formula & system & functional & remark & log10 of the net rate per site in s⁻¹, ignoring competing reactions (150 °C) & log10 of the net rate per site in s⁻¹, ignoring competing reactions (250 °C) & log10 of the net rate per site in s⁻¹, ignoring competing reactions (350 °C) \\
\hline
non-crystalline SiO$_2$ with 4.1 surface OH groups per square nanometer & reaction O-H* + Ir(MeCp)(chd) → O-Ir(chd)* + MeCpH (Ir(MeCp)(chd) = (1,3-cyclohexadiene)(methylcyclopentadienyl)iridium) at a full inhibitor layer of (dimethylamino)trimethylsilane (bound by SiMe3(NMe2) + H* → SiC3H9* + C2H7N; 2.8 per nm²), 1.45 nm² supercell, gas pressure 10 Pa & transition-state theory on HSE06-D3(BJ)//r2SCAN+rVV10 & not checked against measurements; from a constrained structure, not a true saddle; one patch of a glass that a learned potential made; the final products' energy is unknown; the slab has a lower form; with estimated vibrations & -43.1 & -35.0 & -29.5 \\